| Crystal | Space group | Case | Functional | Remark | Result |
|---|---|---|---|---|---|
| Ti₄TaV₃Si₈ | #25 | neutral vanadium-on-Ti antisite (site 4 of 4), supercell of 32 atoms | r2SCAN | - | mean outward shift of the defect site's first shell of neighbours -0.030 Å; largest shift of a host atom 0.049 Å |
| BaSrRhGe (112̄0) | #160 | thickness t = 6.5 Å | r2SCAN | - | surface energy 0.61 J/m2 |
| Co | Fm-3m | Cd substituting for Co, 1 in 27 | HSEsol | - | density of states within about 0.4 eV of the Fermi level 0.310 states/eV per atom; spin polarisation near the Fermi level -51.28 %; net spin moment of the cell 48.97 μB; largest spin moment on one atom 2.045 μB |
| PtPd6Au2 | C2/m | (100) surface, 8.3 Å film | PBEsol | - | surface energy 1.82 J/m2 |
| Y₂RuIn₃ | #194 | - | OFR2 | - | density of states within about 0.4 eV of the Fermi level 0.578 states/eV per atom |
| ordered CsKTe₀.₅Se₀.₅ | #74 | - | WC | doubtful: it includes the strain energy of another functional's geometry | energy of formation -1.05 eV/atom |
| In2HfCl2Br4 | C2/m | (001) surface, 11.9 Å film | optB88-vdW | - | ionization energy 6.76 eV |
| Ta₅Mo₂ | #166 | - | PBEsol | - | calculated band gap 0.00 eV |
| MnAu8Cu2 | C2/m | (001) surface, 12.1 Å film | PBEsol | - | net moment 0.38 μB/atom |
| Mg5Y | P4/mmm | - | r2SCAN | - | lattice constant a 3.525 Å; lattice constant c 11.64 Å; density 2.415 g/cm³; mean distance to the nearest neighbour 3.111 Å; shortest distance between two atoms 3.059 Å |
| ordered GaSe₀.₁₂₅S₀.₈₇₅ | #8 | - | r²SCAN+D3(BJ) | - | density 4.096 g/cm³; mean distance to the nearest neighbour 2.334 Å; lattice constant a 31.74 Å; lattice constant b 3.601 Å; lattice constant c 6.230 Å; β of the conventional cell 101.3 ° |
| MgAu₂Ga (101̄0) | #194 | thickness t = 11.4 Å | PBEsol | - | density of states within about 0.2 eV of the Fermi level 0.350 states/eV per atom |
| ordered TaW₀.₅Mo₀.₅N₂ | #156 | W_{Ta}⁰ center (site 2 of 2), vs. pure elements, 32 atoms/cell | r2SCAN | - | defect formation energy 1.51 eV |
| rock-salt strontium sulfide (110) | - | thickness t = 10.6 Å | vdW-DF | - | ionization energy 3.63 eV |
| In7GaSe8 | P3m1 | neutral In-on-Se antisite (site 7 of 8), 48-atom cell | HSE06+D3(BJ) | doubtful: the moment doesn't fit the electron count, so bands are partly filled on this k-mesh | calculated gap between filled and empty levels 0.000 eV; net spin moment of the cell 0.500 μB; largest spin moment on one atom 0.040 μB |
| Sc₄Nb₄BiAs₃ | #38 | - | r2SCAN | - | density of states within about 0.4 eV of the Fermi level 0.645 states/eV per atom; energy of mixing from ScNbBi and ScNbAs in the I4/mmm structure 40.30 meV/atom |
| TaIrZn₂ | #216 | Ni_{Zn} center (next to 4 Ir and 4 Zn), 1/16 substitution | LMBJ | doubtful: the moment doesn't fit the electron count, so bands are partly filled on this k-mesh | net spin moment of the cell 1.404 μB; largest spin moment on one atom 0.595 μB |
| ZrPtSi (101̄0) | #186 | thickness t = 3.6 Å | r2SCAN | - | mean distance to the nearest neighbour 2.513 Å; distance between the film's outermost nuclei 2.242 Å; shortest distance between two atoms 2.378 Å |
| LaLu2TaO7 | Cmcm | W substituting for Ta, 1 in 4 | HISS | doubtful | calculated widest gap near the Fermi level 2.794 eV |
| titanium monotelluride | #109 | V_{Te}⁰ center, 36-atom supercell, Ti-rich conditions | r2SCAN | - | defect formation energy 2.43 eV |
| elpasolite Cs₂NaTbCl₆ | - | - | HSEsol | - | calculated gap between filled and empty levels 6.202 eV; largest spin moment on one atom 5.963 μB |
| MgYNiCu | #216 | - | SevenNet-l3i5 (machine-learned potential) | - | bulk modulus 77 GPa |
| ordered CuIn₀.₅Ga₀.₅SeTe (100) | #5 | thickness t = 11.8 Å | HISS+SOC | - | calculated band gap 1.97 eV |
| Ti₆CN₂O₃ | #2 | - | PBEsol | doubtful: it relaxed to a cell whose proportions differ from the given one's by over 8% | density of states within about 0.4 eV of the Fermi level 0.404 states/eV per atom |